Computed values

Crystal  Symmetry  System  Functional  Remark  Bond distance r_Ga–O (bond with the largest elongation, ε_tensile = 10%) [Å]  Bond distance r_Ga–O (bond with the largest elongation, ε_tensile = 10.6%) [Å]  Bond distance r_Ga–O (bond with the largest elongation, ε_tensile = 11.2%) [Å]  Bond distance r_Ga–O (bond with the largest elongation, ε_tensile = 12.5%) [Å]
monoclinic Ga2O3  No. 12  isostructural with β-Ga2O3, a > c > b, 104° between a and c, [10-1] tensile strain under uniaxial stress conditions  r²SCAN  past the first instability in r2SCAN  2.277  2.339  2.430  2.643